DFT results

HSE run on near-interfacial V_O center in the SiO2 (amorphous)/β-Ga2O3(-201) stack, 1.0 Å into the β-Ga2O3 from interface 1, at a site bonded to 3 Ga + 1 Si (remark: one site in one model; this method missed its lab check) finished: a_iso (69Ga, atom with the most spin, q = +1) = 2304.8 MHz